First-principles data

We ran DFT-r2SCAN on MgCuAg2F6 (P21/c) and found that its electron DOS effective mass is 10 m₀, its conduction band effective density of states Nc at room temperature is 8e+20 per cm³, its CB1–CB2 separation within the CBM spin channel is 0.93 eV, its effective mass of a hole (m*h) is 20 m₀, its density of states effective mass of holes is 15 m₀ and its valence-band effective DOS at room temperature is 1.5e+21 per cm³. When Cr2MgS4 (P-3m1) is calculated with r2SCAN+rVV10, the electron DOS effective mass is 4.6 m₀, the conduction band effective density of states Nc at room temperature is 2.5e+20 per cm³, the CB1–CB2 separation within the CBM spin channel is 0.00 eV, the absolute energy difference between the majority- and minority-spin conduction band edges is 0.45 eV, the effective mass of a hole (m*h) is 1.8 m₀ and the density of states effective mass of holes is 3.3 m₀. When VCoCs2S4 (Fddd) is calculated with r2SCAN+rVV10, the electron DOS effective mass is 13 m₀, the conduction band effective density of states Nc at room temperature is 1.2e+21 per cm³, the CB1–CB2 separation within the CBM spin channel is 0.00 eV, the effective mass of a hole (m*h) is 2.7 m₀, the density of states effective mass of holes is 3.7 m₀ and the valence-band effective DOS at room temperature is 1.8e+20 per cm³. When K2TlSc3F12 (R-3m) is calculated with DFT-r2SCAN, the electron DOS effective mass is 14 m₀, the conduction band effective density of states Nc at room temperature is 1.4e+21 per cm³, the energy of the next conduction band above the lowest one is 0.00 eV, the effective mass of a hole (m*h) is 7.5 m₀, the density of states effective mass of holes is 16 m₀ and the valence-band effective DOS at room temperature is 1.5e+21 per cm³. We ran DFT-r2SCAN on UAg2O2F4 (C2/m) and found that its electron DOS effective mass is 27 m₀, its conduction band effective density of states Nc at room temperature is 3.6e+21 per cm³, its energy of the next conduction band above the lowest one is 0.13 eV, its effective mass of a hole (m*h) is 7.6 m₀, its density of states effective mass of holes is 15 m₀ and its valence-band effective DOS at room temperature is 1.4e+21 per cm³. We ran DFT-r2SCAN on HfCrCuS4 (Cm) and found that its electron DOS effective mass is 1.4 m₀, its conduction band effective density of states Nc at room temperature is 4.3e+19 per cm³, its CB1–CB2 separation within the CBM spin channel is 0.16 eV, its effective mass of a hole (m*h) is 1.3 m₀, its density of states effective mass of holes is 1.5 m₀ and its valence-band effective DOS at room temperature is 4.8e+19 per cm³. We ran DFT-r2SCAN on CuGeIrS4 (Imma) and found that its electron DOS effective mass is 0.50 m₀, its conduction band effective density of states Nc at room temperature is 8.8e+18 per cm³, its energy of the next conduction band above the lowest one is 0.28 eV, its effective mass of a hole (m*h) is 0.69 m₀, its density of states effective mass of holes is 1.5 m₀ and its valence-band effective DOS at room temperature is 4.5e+19 per cm³. We ran DFT-r2SCAN on K4P2O7 (P63/mmc) and found that its electron DOS effective mass is 0.63 m₀, its conduction band effective density of states Nc at room temperature is 1.2e+19 per cm³, its energy of the next conduction band above the lowest one is 0.37 eV, its effective mass of a hole (m*h) is 3.6 m₀, its density of states effective mass of holes is 5.3 m₀ and its valence-band effective DOS at room temperature is 3.1e+20 per cm³. We ran r2SCAN+U+rVV10 on MnF4 (C2/c) and found that its electron DOS effective mass is 7.8 m₀, its conduction band effective density of states Nc at room temperature is 5.5e+20 per cm³, its CB1–CB2 separation within the CBM spin channel is 0.35 eV, its effective mass of a hole (m*h) is 17 m₀, its density of states effective mass of holes is 17 m₀ and its valence-band effective DOS at room temperature is 1.8e+21 per cm³. When AgCaAs (P63mc) is calculated with DFT-r2SCAN, the electron DOS effective mass is 0.071 m₀, the conduction band effective density of states Nc at room temperature is 4.7e+17 per cm³, the energy of the next conduction band above the lowest one is 0.40 eV, the effective mass of a hole (m*h) is 0.19 m₀, the density of states effective mass of holes is 0.36 m₀ and the valence-band effective DOS at room temperature is 5.4e+18 per cm³. When RhPdLi2F8 (Cmmm) is calculated with DFT-r2SCAN, the electron DOS effective mass is 3.0 m₀, the conduction band effective density of states Nc at room temperature is 1.3e+20 per cm³, the CB1–CB2 separation within the CBM spin channel is 1.83 eV, the absolute energy difference between the majority- and minority-spin conduction band edges is 0.42 eV, the effective mass of a hole (m*h) is 16 m₀ and the density of states effective mass of holes is 13 m₀. We ran r2SCAN+rVV10 on AgLuFr2Br6 (Fm-3m) and found that its electron DOS effective mass is 0.28 m₀, its conduction band effective density of states Nc at room temperature is 3.7e+18 per cm³, its energy of the next conduction band above the lowest one is 0.88 eV, its effective mass of a hole (m*h) is 0.87 m₀, its density of states effective mass of holes is 7.0 m₀ and its valence-band effective DOS at room temperature is 4.7e+20 per cm³.